Calculated properties

TiZrCN in P4mm, Cl substituting for C (next to 5 Ti and 1 Zr), 1 in 8 | PBEsol | N(E) within ~0.4 eV of E$_F$ 0.331 states/eV per atom
Ga-I, substitutional silicon impurity ($\mathrm{Si_{Ga}}$), on 1 of 32 sublattice sites | PBEsol | N(E) within ~0.4 eV of E$_F$ 0.228 states/eV per atom